Simulation summary

- amorphous In-Ga-Zn-O (In:Ga:Zn = 2:2:1), Zn atom (bonded to 4 O; 2.95 Å from the defect) at interstitial H (charge -1; as H on metal; nearest metals In at 1.9 Å, In at 2.0 Å, In at 2.2 Å, Zn at 2.9 Å and Ga at 3.2 Å): r2SCAN (remark: not checked against measurements; a learned potential made the glass; usually not the lowest form at this charge; without the cell's charged background, about 0.2 eV higher per unit of positive charge; with the core hole its sign may differ) initial-state Zn 1s core-level shift (CLS) from the mean Zn binding energy in the defect-free film -0.12 eV, initial-state ΔBE(Zn 1s) vs. the same atom without the defect -0.16 eV
- formation of [Ir(NH₃)₃(H₂O)₃]³⁺ from [Ir(NH₃)₂(H₂O)₄]³⁺ and NH₃ in water with loss of H₂O: r²SCAN-D4/SMD//B3LYP-D4 with no outer waters (remark: the same calculation in ωB97M-V/SMD missed its lab check; the method's mean absolute error on like measurements is 8.8 log units) log10 of the stability constant at 25 °C 14.4
- (111)-oriented palladium with a clean surface, etch step NF3(g) → F (on 3 Pd) + NF2 (on 1 Pd) (NF3 breaking its N-F bond), 1.05 nm² cell: transition-state theory on RPBE//r²SCAN+rVV10 (remark: not checked against measurements; its electronic state is in doubt) lg(r/s⁻¹) per free surface site at 25 °C, starting from the gas at a pressure of 1 Torr -8.2, lg(r/s⁻¹) per free surface site at 250 °C, starting from the gas at a pressure of 1 Torr -3.7, lg(r/s⁻¹) per free surface site at 600 °C, starting from the gas at a pressure of 1 Torr -1.0
- gas-phase reaction LiCp → Li + Cp: a collision-limit estimate on PBE0-D3(BJ) (remark: not checked against measurements) log10(k∞,max/s⁻¹) at 200 °C -20.3, log10(k∞,max/s⁻¹) at 300 °C -13.7, log10(k∞,max/s⁻¹) at 400 °C -9.0
- formation of C* and OH* from CH* and O* on the Rh(111) facet: RPBE//rev-vdW-DF2 ETS − EIS, with the reactants adsorbed separately as the initial state 1.89 eV
- the aqueous cleavage of the Ga-O bond of Ga(OH)2(H2O)-OGa(OH)2(H2O) (a cluster model of Ga2O3) by HF2⁻, 3 further explicit waters, etchant at 1 mol/L, a path on which the metal first binds the new group: LC-ωPBE-D3(BJ)/SMD//B3LYP-D4 (remark: this method missed its lab check; the change with temperature is unreliable; rough, as its top isn't a saddle; the metal has fewer neighbors than in many solids, so may react far more easily than its film; the metal may hold too few waters; ωB97M-V's barriers on metals are below measured ones; forms with a further bridge, which can be much lower, were left out) decadic logarithm of the Eyring–Polanyi rate per bond in s⁻¹ at 80 °C with etchant at 1 mol dm⁻³ 8.3
- O vacancy in the vicinity of the a-SiO₂/a-ZrO₂ interface, 2.7 Å into the amorphous ZrO2 from interface 1, at a site bonded to 3 Zr, Fermi level at the VBM of amorphous ZrO2, against O2 molecules: HISS (remark: one site in one model; includes a wider rearrangement of the stack; not converged with the cell's size; a lower structure may be missing; not checked against measurements) E^f (q = +2) -4.38 eV
- 180° domain wall parallel to (31-40) in MgTe (wurtzite, P6_3mc), an IDB* with a kink every 3½ cells, whose step moves those kinks: LDA on r²SCAN+rVV10 geometries (remark: not checked against measurements) domain wall energy 80.3 mJ/m², areal energy barrier for rigid domain-wall motion by one step 39.9 mJ/m²
- N out-diffusion at Si-terminated NiSi₂(111), 2.0 N atoms/nm², from its most stable site up to 2.58 Å deep to that on the surface: rev-vdW-DF2 (remark: not checked against measurements; a whole plane shifted sideways, so it may depend on the slab's size) overall classical barrier height (ZPE excluded) 0.73 eV, change in the energy barrier on including zero-point energy -0.03 eV, preexponential factor A at 300 °C 8.4e+12 s⁻¹
- diamond cubic silicon (space group Fd-3m), Cᵢ–Sb_{Si} complex, charge 0, spin 1/2, about Cs symmetry: DD-PBE0 on HSE06 geometries total carbon spin population 0.01 electrons, total antimony spin population 0.04 electrons, total silicon spin population 0.95 electrons
- rutile-phase TiO₂ containing 1 Al and 1 Ta in place of Ti atoms per 8 formula units, lowest arrangement found, (110) film at +2% biaxial strain, space group P1, the ideal rutile cell's axes a ≤ b, single domain at 0 K and fixed strain: r²SCAN+rVV10 with PBEsol's Born charges and ε∞ (remark: this method missed its lab check; for one orientation of the dopants; the cell is polar, so this may be a frozen ferroelectric's response; undoped rutile TiO2 comes out much too soft) directionally averaged static relative permittivity εr 256, static dielectric constant perpendicular to the film 176, static k-value in the a direction 201, static εr along b 332, static εr along c 236
- fluorinated (111) face of bixbyite-structured Y₂O₃ carrying 9.3 fluorine atoms per square nanometer, surface Y atom (bonded to 3 O and 4 F; 1.2 Å below the surface's top heavy atom; one of 5 alike): PBEsol ΔSCF on r²SCAN+rVV10 geometries (remark: its lab check passed, but had no case like this; one of several forms of this termination; less sure for a transition metal in a compound) Y 3d5/2 binding energy shift relative to the substrate peak 1.44 eV
- free-standing Janus WSSe ML (2H) containing F at one S site: HSE06 (remark: not checked against measurements) neutral formation energy with elemental references F₂ gas and α-sulfur 0.23 eV
- magnesium aluminate spinel, point defect Ba_{Mg}: r2SCAN unpaired electron number in the q = +1 state 1, unpaired electron number in the q = 0 state 0.0
- surface-bound SiH₃SiH on silicon-terminated tetragonal MoSi₂(112): optB88-vdW//rev-vdW-DF2 (remark: the same calculation in rev-vdW-DF2 missed its lab check) formation energy relative to SiH₄(g) and H₂(g) -0.72 eV
- bare β-Si3N4(0001), intact adsorbed acetylacetone (enol), coverage 0.67 per nm²: r²SCAN on r²SCAN+rVV10 geometries (remark: the surface is metastable, as it has a lower form; at best metastable, as a reacted form is lower) vacuum level with the adsorbate relative to that of the adsorbate-free surface -1.03 eV